Computed values

crystal; space group; system; theory; result
Ga4GeAs2S; I-42m; -; r²SCAN+rVV10; heat of formation -0.40 eV/atom
InHf3N2; P63/mmc; (0001) surface; the study of adsorption in HSE06 (starting from r²SCAN's structures); E_ads(H) from HSE06 -1.466 eV
(120) Pd2Ca2Sb surface; Fdd2; -; DFT-r2SCAN; electron work function 3.80 eV
Hf5O2; C2/c; -; DFT-r2SCAN; "crystal density 13.42 g cm⁻³; energy above the convex hull of competing phases 24 meV atom⁻¹; cohesion energy 7.00 eV/atom; Fermi-level density of states 0.26 per eV per atom"